{"compound": "monoclinic Ag4 Mg8 Pd2 Si1 Sn1", "space_group": "C2/m", "system": "6 GPa", "method": "r²SCAN", "density of states N(E) averaged over approximately E_F ± 0.4 eV [states/eV per atom]": 0.259}
{"compound": "orthorhombic Mo1 S8 V2 W1", "space_group": "Pmm2", "method": "r2SCAN+D3(BJ)", "density of states N(E) averaged over approximately E_F ± 0.4 eV [states/eV per atom]": 0.464}
{"compound": "monoclinic Ge7 Si2 Sn3", "space_group": "Cm", "method": "GGA-PBEsol", "density of states N(E) averaged over approximately E_F ± 0.4 eV [states/eV per atom]": 0.140}
{"compound": "MgTi2O4", "space_group": "Fd-3m", "system": "-3.6% biaxial strain in the (111) plane, other dimensions held", "method": "SOGGA", "density of states N(E) averaged over approximately E_F ± 0.4 eV [states/eV per atom]": 0.511, "strain energy per atom [meV atom⁻¹]": 39.74, "⟨σ_∥⟩ (tension positive) [GPa]": -17.42}
{"compound": "Fe2CoMn3", "space_group": "P2/m", "system": "-0.5% biaxial strain in the (010) plane", "method": "HSE", "density of states N(E) averaged over approximately E_F ± 0.4 eV [states/eV per atom]": 0.345, "highest spin magnetic moment among all atomic sites [μ_B]": 3.499}
{"compound": "orthorhombic P1 S2 Sc4 Si1", "space_group": "F222", "method": "BEEF-vdW", "density of states N(E) averaged over approximately E_F ± 0.4 eV [states/eV per atom]": 0.266}
{"compound": "orthorhombic Al5 Co6 Nb1", "space_group": "Cmmm", "method": "GGA-PBEsol", "density of states N(E) averaged over approximately E_F ± 0.4 eV [states/eV per atom]": 0.577, "spin polarization near the Fermi level [%]": 22.34, "G_VRH [GPa]": 92.65, "E_VRH [GPa]": 239.8, "highest spin magnetic moment among all atomic sites [μ_B]": 0.417, "isotropic Poisson ratio (VRH)": 0.294}
{"compound": "Fe2NiB", "space_group": "I-4", "system": "+1% uniaxial strain along [001], other dimensions held", "method": "GGA-PBEsol", "density of states N(E) averaged over approximately E_F ± 0.4 eV [states/eV per atom]": 0.928, "spin polarization near the Fermi level [%]": -19.78, "highest spin magnetic moment among all atomic sites [μ_B]": 1.909, "strain energy per atom [meV atom⁻¹]": 1.282, "stress along the uniaxial loading direction (positive for tension) [GPa]": 4.107}